First-principles data

DFT (PBEsol) gives Au₂RbPSe₄ [No. 23] (biaxially strained by +2.25% in the (001) plane) a hole mass (harmonic mean over directions) of 0.524 m_e, an energy relative to the unstrained cell of 4.161 meV/atom and a mean in-plane stress, positive in tension of 1.046 GPa.
TASK predicts that AuCs₂H₅ [No. 107] (biaxially strained by -1% in the (001) plane) has a hole mass (harmonic mean over directions) of 1.941 m_e.
DFT (r2SCAN) gives C6H10O6 [C2] (at 2 GPa) (remark: doubtful) a hole mass (harmonic mean over directions) of 2.522 m_e.
SCAN predicts that Cs₂GeClBr₃ [No. 71] (biaxially strained by -3% in the (001) plane) has a hole mass (harmonic mean over directions) of 0.146 m_e.
DFT (PBEsol) predicts that Zn₂Mg₄Se₅Te [No. 156] has a hole mass (harmonic mean over directions) of 0.457 m_e.
GLLB-SC predicts that Mo3WO12 [Cm] (+3% biaxial strain in the (001) plane) has a hole mass (harmonic mean over directions) of 2.637 m_e.
r²SCAN+rVV10 predicts that silicon tetrahydride (SiH₄) [No. 217] (biaxially strained by -1.6% in the (111) plane) (remark: doubtful) has a hole mass (harmonic mean over directions) of 1.237 m_e.
DFT (PBEsol) predicts that ordered Sn₀.₅Ge₀.₅O₂ [No. 65] has a hole mass (harmonic mean over directions) of 1.352 m_e.